Within r²SCAN, Mg₆PdZn₅ [P2/m, No. 10] is found to have an average atomic basin volume of magnesium from Bader analysis of 6.2 Å^3, an average atomic basin volume of palladium from Bader analysis of 31.6 Å^3 and an average atomic basin volume of zinc from Bader analysis of 27.0 Å^3.

Within r²SCAN+U+rVV10, CsAgMn₂Cl₆ [C2/c, No. 15] is found to have an average atomic basin volume of cesium from Bader analysis of 36.8 Å^3, an average atomic basin volume of silver from Bader analysis of 20.2 Å^3, an average atomic basin volume of manganese from Bader analysis of 12.6 Å^3 and an average atomic basin volume of chlorine from Bader analysis of 31.1 Å^3.

CoRh₃Sb₄ [Pm, No. 6] was studied in r²SCAN, where its average atomic basin volume of cobalt from Bader analysis equals 12.9 Å^3, its average atomic basin volume of rhodium from Bader analysis equals 17.9 Å^3 and its average atomic basin volume of antimony from Bader analysis equals 20.6 Å^3.

KTl₄Cl₅ [Immm, No. 71] was studied in r²SCAN+rVV10, where its average atomic basin volume of potassium from Bader analysis equals 21.2 Å^3, its average atomic basin volume of thallium from Bader analysis equals 32.2 Å^3 and its average atomic basin volume of chlorine from Bader analysis equals 33.6 Å^3.